DFT results

| Crystal | System | Functional | Minimum bond length from adsorbed-species nitrogen to surface ruthenium [angstrom] | Internal N-H bond length of the adsorbate [angstrom] |
|---|---|---|---|---|
| NH2 adsorbed on Ru(0001) precovered with 2.0 tmm per nm² | 1.02 nm² cell, tmm: trimethylenemethane | rev-vdW-DF2 | 2.12 | 1.02 |